{"formula": "Ba3Bi4O12", "sg": "Im-3", "case": "neutral Bi vacancy, 38-atom cell", "xc": "rev-vdW-DF2", "D(E) averaged from about 0.4 eV below to about 0.4 eV above EF [states/eV per atom]": 0.631}